Simulation summary

| Crystal | Symmetry | System | Method | Remark | Result |
|---|---|---|---|---|---|
| Ru | P63/mmc | free-standing 2.35 nm thick (10-10) film, 20 atomic layers, both faces Ru-terminated and cut 0.78 Å above the next layer | r2SCAN meta-GGA | magnetic here, unlike the bulk, perhaps spuriously | separation of atomic planes 1 and 2 from the top after relaxation 0.687 Å; separation of atomic planes 2 and 3 from the top after relaxation 1.544 Å; separation of atomic planes 3 and 4 from the top after relaxation 0.775 Å |
| ScSi | Cmcm, no. 63 | (1 1 0) face, outer planes as cut: Si/Sc/Sc/Si at depths of 0.0/1.0/2.1/3.1 Å, axes: 4.0 × 9.9 × 3.7 Å | RPBE//rev-vdW-DF2 | not checked against measurements | work function Φ 4.7 eV |
| 3C-SiC | F$\bar{4}$3m, no. 216 | vanadium substitutional on C | DD-RSH-CAM | - | r$_{min}$(V–C), charge state q = 0 2.16 Å; magnitude of the V displacement from its lattice site for defect charge 0 1.29 Å |
| amorphous In-Ga-Zn oxide (In:Ga:Zn = 3:1:2) | - | O atom (bonded to 3 In and 1 Zn; 3.78 Å from the defect) at an O vacancy (charge 0; the missing O was bonded to 4 In; nearest metals In at 1.7 Å, In at 2.1 Å, In at 2.2 Å, In at 2.4 Å and Ga at 3.4 Å) | HSE06 on r2SCAN geometries | such values missed their lab check; a learned potential made the glass; includes a lasting rearrangement of the glass | ¹⁷O quadrupolar coupling constant C_Q -2.44 MHz |